compound, method, remark, result
Fm3̄m Pt (111)/Pm3̄m SmRh (111), r2SCAN+rVV10, -, work of separation 3.87 J/m²; shortest distance across 2.68 Å; contact potential 1.99 eV
Fm3̄m ThO₂ (110)/I4̄2d CuInSe₂ (110), r2SCAN+rVV10, -, work of separation 1.20 J/m²; shortest distance across 1.97 Å; interface dipole -2.46 eV
Fm3̄m Ni (111)/P3̄m1 BaMg₂P₂ (101̄1), r2SCAN+rVV10, this method failed a lab check: work of separation, work of separation 1.59 J/m²
C2/m Nb6C5(11-1) on R-3m LiPb(10-11), r2SCAN+rVV10, -, work of separation 2.13 J/m²; shortest distance across 2.61 Å; contact potential -0.389 eV
Pm3̄n Nb₃Ge (110)/P4̄m2 AlInAs₂ (100) [zincblende (110)], r2SCAN+rVV10, this method failed a lab check: work of separation, work of separation 3.05 J/m²
P6/mmm TaB2(0001) on Pnma Cr3C(010), r2SCAN+rVV10, -, work of separation 6.53 J/m²; shortest distance across 2.52 Å; contact potential 0.219 eV
"R-3m RbNdO2(0001) on I-42d CuAlTe2(103), fit 3", r2SCAN+rVV10, -, work of separation 0.350 J/m²; shortest distance across 3.54 Å; interface dipole -3.14 eV
P63/mmc V2GaC(0001) on I41/amd TiO2(101), r2SCAN+rVV10, this method failed a lab check: work of separation, work of separation 2.51 J/m²